Computed values

DFT (r2SCAN) predicts that rhombohedral ordered Ga0.6Al0.4P0.2As0.8 [R3m] has a calculated density of 4.423 g/cm³, an average nearest-neighbor distance ⟨dNN⟩ of 2.424 Å, a lattice parameter along the a axis of 3.980 Å, a unit-cell edge length c of 48.76 Å and a mean distance d_avg of the 4 nearest atoms from the Ga site of 2.432 Å.
DFT (r2SCAN) gives La4Te3SeS3 [C2] a calculated density of 5.056 g/cm³, an average nearest-neighbor distance ⟨dNN⟩ of 2.885 Å, a lattice parameter along the a axis of 7.126 Å, a lattice constant b of 14.67 Å, a unit-cell edge length c of 7.142 Å and a β (conventional cell) of 101.5 degrees.
DFT (r2SCAN) gives MgZnHf4In6 [C2/m] a calculated density of 9.912 g/cm³, an average nearest-neighbor distance ⟨dNN⟩ of 3.015 Å, a lattice parameter along the a axis of 8.437 Å, a lattice constant b of 8.825 Å, a unit-cell edge length c of 7.037 Å and a β (conventional cell) of 107.3 degrees.
DFT (r2SCAN) gives L12 zirconium trialuminide [Pm-3m] a calculated density of 4.194 g/cm³, an average nearest-neighbor distance ⟨dNN⟩ of 2.889 Å, a lattice parameter along the a axis of 4.085 Å and a mean distance d_avg of the 12 nearest atoms from the Al site of 2.889 Å. In the lab, it shows a = 4.05 Å (L12 (α′, metastable)). In the lab, ZrAl3 (tetragonal, I4/mmm) shows a density of 4.1 g/cm³.